Calculated properties

r2SCAN+rVV10 run on Zr₃PtPd₂Al₃ (No. 157), Cu-for-Pd substitution (Cu_Pd), 1 in 6 finished: ΔE_sub = 0.89 eV
BEEF-vdW run on ScAs₃S₆ (No. 11), P-for-S substitution (P_S) (site 2 of 6), 1 in 24 (remark: doubtful: it includes the strain energy of another functional's geometry) finished: ΔE_sub = 1.24 eV
GGA-PBEsol run on La6AuGa (C2/m), In substituting for Ga, 1 in 4 finished: ΔE_sub = 0.18 eV
r2SCAN+SOC run on Pt₂PdZn₄ (No. 139), Li-for-Zn substitution (Li_Zn), 1 in 16 (remark: doubtful: it includes the strain energy of another functional's geometry) finished: ΔE_sub = -0.25 eV
r2SCAN+SOC run on MgHgSi₂P₄ (No. 82), Ag-for-Hg substitution (Ag_Hg), 1 in 5 (remark: doubtful: it includes the strain energy of another functional's geometry) finished: ΔE_sub = 0.77 eV
optB88-vdW run on L12 AuCu₃, Ge-for-Au substitution (Ge_Au), 1 in 8 (remark: doubtful: it includes the strain energy of another functional's geometry) finished: ΔE_sub = 0.69 eV
r2SCAN+rVV10 run on CaLa₂CoO₆ (No. 148), Zr-for-La substitution (Zr_La), 1 in 8 (remark: doubtful) finished: ΔE_sub = -0.26 eV
GGA-PBEsol run on BaIrPdIn2 (Cmme), Zn substituting for In (5-fold site), 1 in 12 finished: ΔE_sub = 0.08 eV
PET-MAD-S 1.6 (machine-learned potential) run on Hf₂ZrTiN₄ (No. 123), Nb-for-Zr substitution (Nb_Zr), 1 in 4 finished: ΔE_sub = 1.42 eV
r²SCAN run on Ge4C (P-1), As substituting for Ge (site 4 of 4), 1 in 24 finished: ΔE_sub = 0.23 eV
SevenNet-l3i5 (machine-learned potential) run on Y₂C₃N₆ (No. 2), Au-for-Y substitution (Au_Y), 1 in 6 finished: ΔE_sub = 8.55 eV
LDA run on δ-Al3Ni2 (P-3m1), Cu substituting for Ni, 1 in 18 (remark: doubtful: it includes the strain energy of another functional's geometry) finished: ΔE_sub = 0.87 eV
vdW-DF2 run on CuGa₂AsSe₂ (No. 119), Cl-for-Se substitution (Cl_Se), 1 in 10 (remark: doubtful: it includes the strain energy of another functional's geometry) finished: ΔE_sub = -0.18 eV
LDA run on molybdenum(VI) oxide-II (No. 11), Ga-for-Mo substitution (Ga_Mo), 1 in 8 (remark: doubtful: it includes the strain energy of another functional's geometry) finished: ΔE_sub = 4.78 eV
PET-OMat-S (machine-learned potential) run on Ga₂AlAs₃ (No. 5), Ge-for-As substitution (Ge_As) (site 2 of 3), 1 in 24 finished: ΔE_sub = 1.06 eV
LDA run on Mg3ZnAl3 (P63/m), Ga substituting for Al, 1 in 12 (remark: doubtful: it includes the strain energy of another functional's geometry) finished: ΔE_sub = -0.17 eV